First-principles data

Q: What does r2SCAN give for CrB-type NbB (Cmcm)?
A: The DOS within ~0.2 eV of E_F is 0.227 states/eV per atom, the mean carrier speed at the Fermi energy is 6.101 10⁵ m/s, the Drude plasma energy ħω_p averaged over directions is 4.931 eV and the ρ_0λ averaged over transport directions is 14.11 10⁻¹⁶ Ω m².

Q: What does PBE give for TaNbC2 (P4/mmm)?
A: The DOS within ~0.2 eV of E_F is 0.343 states/eV per atom and the mean carrier speed at the Fermi energy is 8.531 10⁵ m/s.

Task: estimate the PBEsol result for L1₁-ordered PtCu (at 20 GPa) (remark: doubtful).
Answer: DOS within ~0.2 eV of E_F 0.390 states/eV per atom

Task: estimate the WC result for CaTl (Pm-3m) (on the lattice of CaHg).
Answer: DOS within ~0.2 eV of E_F 0.438 states/eV per atom

Q: What does PBEsol give for NbSiC2 (P3m1) (remark: doubtful: the average over energy may be far from the value at the Fermi level itself, and can even change the other way)?
A: The DOS within ~0.2 eV of E_F is 0.592 states/eV per atom.

Task: estimate the r2SCAN result for VAlN2 (P-4m2).
Answer: DOS within ~0.2 eV of E_F 0.270 states/eV per atom, mean carrier speed at the Fermi energy 1.744 10⁵ m/s, spin polarization near E_F 98.89 % and max. atomic spin moment m_s 1.784 Bohr magnetons

Task: estimate the r2SCAN result for NiAs-type nickel(II) sulfide.
Answer: DOS within ~0.2 eV of E_F 0.645 states/eV per atom, Drude plasma energy ħω_p averaged over directions 4.471 eV, ħω_p,ab 3.804 eV, intraband plasma frequency ω_p (E ∥ c) 5.569 eV, ρ_0λ averaged over transport directions 11.10 10⁻¹⁶ Ω m² and resistivity–mean free path product in the basal plane 15.24 10⁻¹⁶ Ω m²

Q: What does r2SCAN give for Zn2AuGe (F-43m)?
A: The DOS within ~0.2 eV of E_F is 0.450 states/eV per atom and the mean carrier speed at the Fermi energy is 9.991 10⁵ m/s.

Q: What does r2SCAN give for γ''-NbNi3 (I4/mmm)?
A: The DOS within ~0.2 eV of E_F is 0.387 states/eV per atom and the mean carrier speed at the Fermi energy is 4.297 10⁵ m/s.

Task: estimate the WC result for TiTaCu2 (P-6m2).
Answer: DOS within ~0.2 eV of E_F 1.005 states/eV per atom and mean carrier speed at the Fermi energy 2.727 10⁵ m/s

Q: What does PBE give for AgAl4 (I4/mmm) (on the lattice of CuAl4)?
A: The DOS within ~0.2 eV of E_F is 0.309 states/eV per atom.

Task: estimate the MS2 result for YGa2 (P6/mmm).
Answer: DOS within ~0.2 eV of E_F 0.398 states/eV per atom and mean carrier speed at the Fermi energy 6.650 10⁵ m/s